compound  case  method  remark  shortest Hf–O bond length [Å]  maximum bond distance r_max(Hf–O) [Å]  shortest Hf–O bond length to the surface [Å]  Hf-O bond length to surface (max) [Å]  height above the topmost non-hydrogen atom of the adsorbate-free surface [Å]
hydroxyl-covered monoclinic HfO2(-111) with OH densities of 2.3 nm⁻² (terminal) and 2.3 nm⁻² (bridging)  Hf atom (in C2H6HfO2; bonded to 2 O, and to 3 O of the surface) of the adsorbed product of the step O-H* + O-Hf(OMe)3* → (O)2Hf(OMe)2* + MeOH (earlier: Hf(OMe)4 monomer binds at O-H and loses OMe as MeOH), coverage 0.76 per nm²  r²SCAN+rVV10  the product may have lower forms  1.91  2.12  1.92  2.24  0.4